First-principles data

1. amorphous InGaZnO4 cooled from the melt at 270 K/ps, O atom (bonded to 1 In, 1 Ga and 1 Zn; 3.79 Å from the defect) at interstitial H (charge +1; as a hydroxyl; nearest metals Zn at 2.5 Å, In at 2.8 Å, In at 2.8 Å, Ga at 3.0 Å and In at 3.1 Å): HSE06 on r2SCAN geometries (remark: such values missed their lab check; a learned potential made the glass) ¹⁷O quadrupolar coupling constant C_Q 4.54 MHz